First-principles data

At the MS-PBEl level, ZrNi2As2 (space group I4/mmm) shows a reflectance at 589 nm of 53.18 %, a refractive index at 589 nm of 2.929, an extinction coefficient at 589 nm of 3.097, a refractive index at 193 nm of 1.836 and an extinction coefficient at 193 nm of 2.166.

At the r2SCAN level, TiScBr6 (space group R-3) shows a density of 4.235 g/cm³, a mean distance to the nearest neighbour of 2.596 Å, a lattice constant a of 6.590 Å, a lattice constant c of 17.90 Å and a mean distance from the Sc site to its 6 nearest neighbours of 2.659 Å.

According to MACE-MPA-0 (machine-learned potential), ordered Rb0.5Cs2.5As (space group P3m1) has a shear modulus (Hill average) of 2.63 GPa, a Young's modulus (Hill average) of 7.23 GPa, an elastic constant C11 of 13.45 GPa, an elastic constant C12 of 11.31 GPa, an elastic constant C13 of 3.92 GPa and an elastic constant C33 of 20.52 GPa.

At the PBEsol+D3(BJ) level, Rb2ZnGeSe4 (space group P42/mcm) (remark: doubtful: it includes the strain energy of another functional's geometry) shows an energy relative to the I-42m order of 99.08 meV/atom.